Formula	System	Functional	Remark	Result
gas-phase ligand exchange NiCl2 + Si(CH3)3(N(CH3)2) → Ni(N(CH3)2)Cl + SiCl(CH3)3	-	ωB97X-D3(BJ)	-	change in entropy from reactants to products at 298 K and 1 bar 12.6 J/(mol K); reaction zero-point energy change ΔE_ZPE -1.9 kJ/mol
gas-phase conversion of Rh(CH2CHCH2)3 to Rh(CH2CHCH2)2(PH2) via protonolysis by PH3 with release of CH3CHCH2	-	ωB97X-D3(BJ)	-	change in entropy from reactants to products at 298 K and 1 bar 42.6 J/(mol K); reaction zero-point energy change ΔE_ZPE 4.8 kJ/mol
gas-phase protolysis Ru(CH2CHCH2)2(cod) + CH3OH → Ru(CH2CHCH2)(CH3O)(cod) + CH3CHCH2	cod: 1,5-cyclooctadiene	ωB97X-D3(BJ)	-	change in entropy from reactants to products at 298 K and 1 bar 27.4 J/(mol K); reaction zero-point energy change ΔE_ZPE -9.0 kJ/mol
the gas-phase ligand exchange VCl4 + Si2H6 → VHCl3 + SiH3SiH2Cl	-	ωB97X-D3(BJ)	-	change in entropy from reactants to products at 298 K and 1 bar 44.1 J/(mol K); reaction zero-point energy change ΔE_ZPE -1.9 kJ/mol
gas-phase reaction TaMe5 + H2S → TaMe4(SH) + CH4	-	PBE0-D3(BJ)	not checked against measurements	ΔS(298 K, 1 bar) for the reaction -5 J/(mol K)
gas-phase protolysis Rh(EtCp)(cod) + CH3OH → Rh(CH3O)(cod) + EtCpH	EtCpH: 1-ethylcyclopentadiene, cod: 1,5-cyclooctadiene	ωB97X-D3(BJ)	-	change in entropy from reactants to products at 298 K and 1 bar 27.4 J/(mol K); reaction zero-point energy change ΔE_ZPE -6.1 kJ/mol
gas-phase reaction HfCp2Cl2 + cyclo[OSiH2OSiH2OSiH2] → Hf(OSiH2OSiH2OSiH2(cyclo[CHCHCHCHCH]))CpCl2	second reactant: a molecular model of a siloxane ring of three Si; surface modeled: silica	ωB97X-D3(BJ)	-	change in entropy from reactants to products at 298 K and 1 bar -141.7 J/(mol K); reaction zero-point energy change ΔE_ZPE -4.1 kJ/mol
the gas-phase abstraction Al(CH3CH(CH3)O)(CH3)2 + H → Al(CH3CH(CH3)O)(CH2)(CH3) + H2	-	ωB97X-D3(BJ)	-	change in entropy from reactants to products at 298 K and 1 bar 12.9 J/(mol K); reaction zero-point energy change ΔE_ZPE -6.7 kJ/mol